Computed values

[r²SCAN] AlZnY₂ (Fm3̄m): states at the Fermi level per eV per atom of its element (Y 4d) = 0.91, states at the Fermi level per eV per atom of its element (Zn 3d) = 0.013, states at the Fermi level per eV per atom of its element (Al 3p) = 0.085
[r²SCAN] Pd₄BaB (P6/mmm): nearest neighbours (Pd–B) = 2.19 Å, nearest neighbours (Pd–Pd) = 2.82 Å, nearest neighbours (Ba–Pd) = 3.18 Å
[r²SCAN] Pd₁₂Sr (I4/mmm): reflectance (450 nm) = 58 %, reflectance (550 nm) = 61 %, reflectance (633 nm) = 62 %, reflectance (650 nm) = 63 %
[r2SCAN+rVV10] Al₂CdI₈ (C2/m): distance to the next valence band = 0.05 eV